[GGA-PBEsol] HfTi3O8 (C2/m, No. 12) (remark: doubtful): conduction-band effective mass = 0.91 m_0
[GGA-PBEsol] NiAg7 (I4/mmm, No. 139): elastic stiffness c33 = 155.5 GPa, elastic stiffness c44 = 57.37 GPa, Poisson's ratio (Hill) = 0.363, vL (polycrystal) = 4.103 km/s, polycrystalline shear wave velocity = 1.903 km/s, Debye temperature from elastic constants = 254.0 K